Task: estimate the PBEsol, at 300 K with vibrations result for trigonal Li4Ti11B6O12 (P321).
Answer: atomic volume at 300 K with phonon contributions (PBEsol) 8.83 Å3/atom

Task: estimate the r2SCAN+rVV10 result for monoclinic Rb4Bi2O5 (P21/m).
Answer: density ρ 5.43 g/cc, formation energy ΔE_cp relative to the most competing phases 9 meV per atom and crystal binding energy relative to isolated atoms 3.57 eV/atom

Task: estimate the r²SCAN result for orthorhombic Mg6CoGe2H6 (Immm).
Answer: enthalpy of formation -0.28 eV/atom

Q: What does GGA-PBEsol give for orthorhombic CaCoSi2 (Cmcm)?
A: The net spin moment is 0.00 Bohr magnetons per atom.

Q: What does r2SCAN+rVV10 give for CsLuZnTe3 (Cmcm)?
A: The computed Kane energy E_P of the lowest direct interband transition is 0.00 eV and the computed offset of the absorption edge above E_g is 0.47 eV.

Task: estimate the r²SCAN result for cubic Rb2NaErF6 (Fm-3m).
Answer: high-frequency dielectric constant 2.06, frequency of the softest optical mode at the Brillouin-zone center -29 1/cm and wavenumber of the highest vibrational mode at the Brillouin zone center with TO–LO splitting 514 1/cm

Task: estimate the GGA-PBEsol result for monoclinic Ni4Be3Si3 (Pm).
Answer: average volume per atom 10.8 Å3/atom

Q: What does r2SCAN+rVV10 give for chalcopyrite magnesium silicon arsenide (I-42d)?
A: The low-frequency dielectric constant is 10.8.

Q: What does a learned potential, quasi-harmonic to first order, on a structure that the potential relaxed and DFT didn't give for orthorhombic Mo4Ni3Al5B4 (Pmmm)?
A: The thermal expansion coefficient along the c axis at 300 K from a machine-learned potential is 9.1 ppm/K.

Q: What does r²SCAN give for LaIn2Sn (P4/mmm)?
A: The line resistivity at 8 nm linewidth and 300 K (square cross-section, r2SCAN) is 28.7 μΩ-cm.

Q: What does r2SCAN+rVV10 give for tetragonal PbCdGeS4 (I-4)?
A: The density ρ is 5.20 g/cc, the formation energy ΔE_cp relative to the most competing phases is 34 meV per atom and the crystal binding energy relative to isolated atoms is 3.55 eV/atom.

Q: What does HSE give for triclinic Ca7Mg5Te4O24 (P1)?
A: The computed band gap with SOC is 5.12 eV.

Task: estimate the r²SCAN result for rhombohedral Li3Be2GeSi (R3m).
Answer: density ρ 2.43 g/cc, formation energy ΔE_cp relative to the most competing phases 88 meV per atom, crystal binding energy relative to isolated atoms 3.13 eV/atom and density of states at the Fermi level 0.20 per eV per atom

Task: estimate the HSE result for tetragonal BaGa2Te4 (I422).
Answer: computed minimum direct band gap 1.54 eV

Task: estimate the GGA-PBEsol result for tetragonal LiRuAs (P4/nmm).
Answer: λ × mean-squared phonon energy 100 meV² and ω_log 17.8 meV

In the lab, TlCl (Pm-3m) shows a formation enthalpy of -48.6 kcal/mol (298 K).
Task: estimate the r2SCAN+rVV10 result for B1 thallium(I) chloride.
Answer: enthalpy of formation -1.18 eV/atom

Q: What does r²SCAN give for hexagonal LaC6 (P63/mmc)?
A: The enthalpy of formation is -0.15 eV/atom.

Task: estimate the G₀W₀@r2SCAN result for rhombohedral RbIrS2 (R3m) (start: r²SCAN).
Answer: min. E_g^dir (G0W0, r2SCAN start) 2.32 eV and difference between the direct and fundamental band gaps (G0W0 from r2SCAN) 0.13 eV

Task: estimate the r²SCAN result for orthorhombic Ag2SrSiSe4 (I222).
Answer: net spin moment 0.00 Bohr magnetons per atom

Task: estimate the r2SCAN+rVV10 result for tetragonal RbSn2F5 (I4/mmm).
Answer: computed Kane energy E_P of the lowest direct interband transition 4.07 eV

In the lab, PbF2 (phase not stated) shows a density of 8.445 g/cm³ (298 K).
Task: estimate the GGA-PBEsol result for hexagonal lead(II) fluoride (PbF2) (P63mc).
Answer: density ρ 8.05 g/cc

Experimentally, NiSi (Pnma) has a linear thermal expansion coefficient of 12 10⁻⁶/K (approximate average for polycrystalline thin film).
Task: estimate the PBEsol, fully quasi-harmonic result for B20 nickel monosilicide (P213).
Answer: full-QHA α_V/3 at 300 K (PBEsol) 13.7 ppm/K

Task: estimate the r2SCAN+rVV10 result for tetragonal K2BaBr4 (I-42d).
Answer: frequency of the softest optical mode at the Brillouin-zone center 49 1/cm, wavenumber of the highest vibrational mode at the Brillouin zone center with TO–LO splitting 166 1/cm and average frequency ω_avg of the polar lattice vibrations 90 1/cm

Task: estimate the HSE result for monoclinic Na2TiO3 (C2/m) (remark: without LO-TO splitting).
Answer: maximum zone-center phonon frequency (no LO-TO splitting) 650 1/cm